Simulation summary

Ir45Ta55 in the amorphous state, without spin polarization, covalent radii sum plus 0.45 Å tolerance for neighbours by DFT (r2SCAN) (remark: a learned potential made the glass) -> mean Ir-Ir distance 2.85 Å, mean Ir-Ta distance 2.83 Å, mean Ta-Ta distance 3.15 Å